First-principles data

crystal  case  method  remark  ground-state q_Bader(O) [e]  net Bader charge of the core-ionized oxygen atom, core-hole charge included [e]
hydroxylated monoclinic HfO2(-111) surface (2.3 terminal OH/nm², 2.3 bridging OH/nm²)  surface O atom (bonded to H and Hf, and to Si of the adsorbate; donating an H bond to O; 0.1 Å below the adsorbate-free surface's top heavy atom) beside intact adsorbed SiBr4, surface coverage 0.76 nm⁻²  r²SCAN on r²SCAN+rVV10 geometries  partly dissociated, with a bond stretched by over 18%; at best metastable, as a reacted form is lower  -1.45  -1.08